Compound & Space group & System & Functional & DOS near E$_{F}$ (about ±0.4 eV) [states/eV per atom] \\
\hline
SnGe & No. 156 & Bi at the Ge position (next to 4 Ge), sublattice concentration 1/12 & DFT (PBEsol) & 0.197 \\
Hf$_{2}$Ta$_{3}$Nb$_{3}$C$_{8}$ & No. 8 & O at the C position (site 1 of 8), doped with 12.5% oxygen & TPSS & 0.299 \\
Ag$_{3}$Zn$_{3}$Sn$_{2}$ & No. 6 & Al at the Zn position (site 1 of 3), 16.7% Al-doped, at a (010) biaxial strain of -0.5% (ordered structure's axes) & WC & 0.292 \\
Ta$_{4}$N$_{5}$ & No. 87 & - & DFT (PBEsol) & 0.199 \\